| formula | symmetry | system | method | remark | result |
|---|---|---|---|---|---|
| monoclinic HfO2 | - | nitrogen replacing oxygen paired with nitrogen replacing oxygen, O sites: CN = 3 to Hf, d_avg = 2.08 Å, and CN = 3 to Hf, d_avg = 2.08 Å, M = 1 μB (q = +3), 2 μB (q = +2), metastable at q = +2 | HSE06 | it has rearranged away from the named sites | mass-weighted lattice relaxation ΔQ between the +3 and +2 charge states 2.95 amu^½ Å; maximum atomic displacement between charge states +3 and +2 0.34 Å |
| reaction Ni(Me-amd)2* + H* → Ni(Me-amd)* + HMe-amd* on Al-terminated Ni2Al3(10-11) | - | HMe-amd: N,N'-dimethylacetamidine, Me-amd: N,N'-dimethylacetamidinate | r²SCAN+rVV10//rev-vdW-DF2 | the same calculation in rev-vdW-DF2 missed its lab check; the saddle is only one stage's, and another may be higher; a lower path, on which other bonds change too, may exist; the barrier may be far too high, as the path may not begin at the reactant's lowest pose; DFT didn't follow the whole path | activation barrier with respect to the separately adsorbed reactants 1.59 eV |
| Al_Ga defect near the interface between amorphous Al2O3 and the amorphous InGaZnO4 beneath it | - | 1.1 Å into the amorphous InGaZnO4 from interface 1, at a site bonded to 4 O, Fermi level at the VBM of amorphous InGaZnO4, against fcc Al and α-Ga | HISS | one site in one model; a hybrid's energy for a metal is a doubtful reference; not checked against measurements | E^f (q = +1) -4.40 eV; E^f (q = 0) -2.85 eV |
| ordered Hf0.5Zr0.5O2 | Pc, monoclinic | interstitial oxygen paired with interstitial oxygen, polar orthorhombic phase, Hf and Zr in alternate (001) planes, charge +2, at a 3-fold site of O, C1 symmetry, local vibrational mode: the 2nd highest of 3, mainly a stretch of O-O | PBEsol at r²SCAN's lattice | its lab check passed, but had no case like this; the structure may be metastable in r2SCAN | harmonic frequency calculated in the 96-atom host supercell with one k-point 889 cm-1 |